DFT results

α-cristobalite SiO2(101) with 4.9 single silanols per nm², reaction O-SiH2Me* + H2O → O-SiHMe(OH)* + H2 (co-reactant's ligand exchange; following O-H* + SiH3Me → O-SiH2Me* + H2; the grafted Si is bonded to one O of the surface), 1.63 nm² cell by r²SCAN+rVV10 (remark: not checked against measurements) => E_ads before reaction (negative = bound) -0.71 eV, energy of reaction ΔE_r (reactants and products both separated) -1.46 eV, ΔE_rxn from separated reactants to products still adsorbed on the surface -1.53 eV, volatile by-product desorption energy 0.07 eV
a-In-Zn-O (cation ratio In:Zn = 1:5), Zn atom (bonded to 4 O at 1.93 to 2.07 Å), no defects, quench #6 by r²SCAN (remark: such values missed their lab check; a learned potential made the glass; the sign means little, as η is near 1) => ⁶⁷Zn quadrupolar coupling constant C_Q -20.8 MHz, EFG tensor asymmetry 0.94
diamond cubic Si, Ge–Te complex (Ge_{Si}–Te_{Si}), spin-polarized, total moment 0 μB at charge state +2 and 1 μB at charge state +1 by HISS => configuration-coordinate difference ΔQ between the q = +2 and q = +1 equilibrium geometries 0.46 amu^½ Å, largest atom displacement on changing charge state, +2/+1 0.04 angstrom
reaction AlH(CH3)2* → AlH(CH3)* + CH3* on Al/Rh-terminated RhAl(110) precovered with 5.9 Cl per nm², 1.01 nm² of surface per periodic cell by harmonic transition-state theory on optB88-vdW//rev-vdW-DF2 (remark: the same calculation in rev-vdW-DF2 missed its lab check on clean surfaces' barriers; a bond is so stretched that an adsorbate may be little more than its pieces; the layer rearranges into a higher form than its reference, and a lower one may exist; it may split as it lands; no saddle, and the path may rise further) => lg(k_fwd/s⁻¹) at 200 °C 8.9, lg(k_fwd/s⁻¹) at 300 °C 9.5, lg(k_fwd/s⁻¹) at 400 °C 9.9
transition state for diffusion of F into the Si-terminated C49-TiSi2(021) surface, axes a < c < b, the most weakly bound atom of an adsorbed layer of 9.8 F atoms/nm² (8 per cell), with the others left on the surface, between its most stable site up to 2.37 Å deep and that 2.37 to 4.73 Å deep by rev-vdW-DF2 (remark: the real surface would probably be partly covered by its own adatoms; the saddle leads to a state with a displaced host atom) => signed vertical distance of F above the clean slab's top atoms -2.26 angstrom, minimum F–Ti interatomic distance 2.10 angstrom, minimum F–Si interatomic distance 2.42 angstrom, shortest distance from this fluorine atom to another fluorine atom of the layer 4.27 angstrom, partial charge on F from Bader analysis -0.82 e
V2AlC (P63/mmc), Os migration by the vacancy mechanism, on Al's site, paired with a vacancy of Al by PBEsol on r²SCAN geometries (remark: the same calculation in r2SCAN missed its lab check; diffusion in real samples may be far faster) => equilibrium-vacancy diffusion activation energy with μ_Al set to bulk Al 4.31 eV
a (110) superlattice of perovskite BaTiO3 and BaZrO3, 1 and 1 cation planes in turn, stress-free, space group P4mm, pseudocubic axes a ≤ b by GGA-PBEsol (remark: not checked against measurements) => cell parameter a 4.053 angstrom, unit cell parameter b 4.053 angstrom, c lattice parameter 4.169 angstrom, unit-cell volume per formula unit (V/Z) 68.48 Å³, mean interoctahedral B–X–B bond angle 175.1 deg
2H-AlN, Ag atom occupying an Al lattice site, charge +1, spin 3/2, about C3v symmetry, nucleus: Al with 4 N at 1.87 to 1.89 Å, 3.17 Å from the atom with the most spin, mean of 6 alike by DD-PBE0 on HSE06 geometries => aluminum-27 nuclear quadrupole coupling eQV_zz/h -2.99 MHz, Voronoi atomic spin population ρ 0.003 electrons